According to BEEF-vdW, a neutral In-on-Pd antisite (site 3 of 3) in tetragonal InPd4Ca2Sb3 (P-4m2, No. 115) (30-atom host supercell) has a density of states within about 0.4 eV of the Fermi energy of 0.458 states/eV per atom.
According to r2SCAN+SOC, a (11-20)-oriented surface of rhombohedral CeRbSe2 (R-3m, No. 166) (slab thickness = 4.3 Å) has a largest local magnetic moment (spin contribution) of 0.973 Bohr magnetons and a max. abs. orbital moment on a single atom of 0.206 Bohr magnetons.
According to HSE06+D3, monoclinic ordered GaTe0.5S0.5 (P2/m, No. 10) has a calculated E_gap of 1.35 eV.
According to r²SCAN, a (010)-oriented surface of triclinic Cu4Pt7 (P-1, No. 2) (slab thickness = 9.2 Å) has a density of states within about 0.2 eV of the Fermi energy of 0.928 states/eV per atom.